[r2SCAN] BaLa3Al4O12 (barium lanthanum aluminum oxide) (Im-3m): formation energy = -3.41 eV per atom
[r2SCAN] Pr4MgNi (F-43m): formation energy = -0.15 eV per atom
[r2SCAN] TiWSiO7 (P21): formation energy = -2.75 eV per atom
[r2SCAN] lanthanum arsenate (I41/amd): formation energy = -2.59 eV per atom; vs measured: LaAsO4 (P21/c): formation enthalpy = -1556.9 kJ/mol (298 K)
[r2SCAN+D4] Lu2Hf3S9 (lutetium hafnium sulfide) (C2/m): formation energy = -1.99 eV per atom
[r2SCAN] LiMgBN2 (I-4m2): formation energy = -1.09 eV per atom
[r2SCAN] Gd2ZrO5 (Cmcm): formation energy = -3.72 eV per atom
[r2SCAN+rVV10] CsBOTe (R-3c): formation energy = -1.49 eV per atom
[r2SCAN+rVV10] HgGa4As4Se (R3m): formation energy = -0.40 eV per atom
[r2SCAN] Ba2Ca2Cu2Ga2O6SeS (Pmma): formation energy = -2.16 eV per atom
[r2SCAN+rVV10] MgBeTe2 (I-42d): formation energy = -0.71 eV per atom
[r2SCAN+rVV10] B4AsP3 (P3m1): formation energy = -0.37 eV per atom